Calculated properties

Formula & Space group & Case & Functional & Frequency below which heat is carried in 100 nm grains (50%) [cm-1] & Frequency below which heat is carried in 100 nm grains (90%) [cm-1] \\
\hline
monoclinic BaGeSiS$_{4}$ & P2$_{1}$/m & temperature: 600 K & r2SCAN+rVV10 & 36 & 165 \\
orthorhombic Ag$_{2}$SnTe$_{3}$ & Cmc2$_{1}$ & temperature: 300 K & r2SCAN+rVV10 & 28 & 76 \\
tetragonal ZnAs$_{2}$O$_{4}$ (zinc metaarsenite) & P4$_{2}$/mbc & temperature: 300 K & r²SCAN & 61 & 396 \\
orthorhombic BaY$_{2}$Te$_{4}$ & Cmcm & temperature: 600 K & r2SCAN+rVV10 & 52 & 123 \\
Na4Al3Ge3O12Br & P-43n & at 300 K & r²SCAN & 52 & 154 \\
rhombohedral MgPdO$_{3}$ & R3c & temperature: 300 K & r²SCAN & 135 & 283 \\
brannerite cadmium metavanadate & - & temperature: 300 K & r²SCAN & 118 & 552 \\
orthorhombic BaCaMnTe$_{3}$ & Pnma & temperature: 300 K & r2SCAN+rVV10 & 37 & 85 \\
tetragonal Ba$_{8}$Zr$_{3}$Sb$_{4}$O$_{24}$ & I4/mmm & temperature: 600 K & r²SCAN & 61 & 245 \\
Y2HfS5 & Pnma & at 600 K & r²SCAN & 56 & 151 \\
orthorhombic TmVO$_{3}$ & Pnma & temperature: 600 K & r2SCAN+U & 70 & 360 \\
orthorhombic Sr$_{2}$PbO$_{4}$ (strontium orthoplumbate) & Pbam & temperature: 300 K & r²SCAN & 74 & 176 \\
SrLa2HfO6 & R3 & at 300 K & r²SCAN & 56 & 150 \\
orthorhombic SrGe$_{2}$O$_{5}$ & Cmce & temperature: 600 K & r²SCAN & 111 & 545 \\
Sc3C4 & P4/mnc & at 600 K & r²SCAN & 95 & 210 \\
rhombohedral FeVF$_{6}$ & R-3 & temperature: 600 K & r2SCAN+U & 88 & 321 \\
tetragonal Ba$_{4}$Hf$_{3}$O$_{10}$ & I4/mmm & temperature: 600 K & r²SCAN & 94 & 324 \\
orthorhombic MgIrO$_{4}$ & Pnc2 & temperature: 600 K & r²SCAN & 100 & 226 \\
tetragonal ScRuSbO$_{6}$ & P4$_{2}$nm & temperature: 600 K & r²SCAN & 106 & 274 \\
rhombohedral CsLuS$_{2}$ & R-3m & temperature: 600 K & r2SCAN+rVV10 & 57 & 114 \\
quartz-type gallium arsenate & - & temperature: 300 K & r²SCAN & 58 & 152 \\
Cs2MnF4 & I4/mmm & at 300 K & r2SCAN+U & 45 & 226 \\
trigonal TbCrTeO$_{6}$ & P-31c & temperature: 600 K & r2SCAN+U & 85 & 327 \\
cubic HfFeRhAl & F-43m & temperature: 300 K & r²SCAN & 90 & 184 \\